DFT results

Ni9In2Sb in P-3m1 by DFT-PBEsol => density of electronic states g(E) within roughly 0.4 eV on either side of the Fermi level 1.062 states/eV per atom, spin polarization near E_F -4.36 %, arithmetic mean of the Voigt and Reuss shear moduli 77.31 GPa, aggregate Young's modulus Y (VRH) 203.6 GPa, highest Γ-point phonon frequency of the simulation cell 266.9 cm⁻¹, largest single-site spin moment (m_max) 0.042 Bohr magnetons
tetragonal SnAu4 in I4/m by r2SCAN-L => density of electronic states g(E) within roughly 0.4 eV on either side of the Fermi level 0.320 states/eV per atom
Ni3PdSi8 in Pm-3m by DFT (LDA) => density of electronic states g(E) within roughly 0.4 eV on either side of the Fermi level 0.284 states/eV per atom, highest Γ-point phonon frequency of the simulation cell 421.1 cm⁻¹, enthalpy of mixing ΔH_mix from the Fm-3m end members NiSi2 and PdSi2 14.59 meV atom⁻¹
monoclinic FeCaO2 in C2/m by MS-B86bl => density of electronic states g(E) within roughly 0.4 eV on either side of the Fermi level 0.346 states/eV per atom, spin polarization near E_F -63.99 %, largest single-site spin moment (m_max) 3.132 Bohr magnetons
orthorhombic AuCuPd2Ba4P4 in Imm2 by DFT (LDA) => density of electronic states g(E) within roughly 0.4 eV on either side of the Fermi level 0.341 states/eV per atom
orthorhombic Os6Mo2CrSi3 in Immm, keeping the CrMo2Fe6Si3 lattice by DFT-PBEsol => density of electronic states g(E) within roughly 0.4 eV on either side of the Fermi level 0.604 states/eV per atom, spin polarization near E_F 10.20 %, largest single-site spin moment (m_max) 1.437 Bohr magnetons
trigonal ZrNb3S5Te3 in P3m1 by DFT-r2SCAN => density of electronic states g(E) within roughly 0.4 eV on either side of the Fermi level 0.566 states/eV per atom
tetragonal InLa2CaO in P4/mmm by HISS => density of electronic states g(E) within roughly 0.4 eV on either side of the Fermi level 0.410 states/eV per atom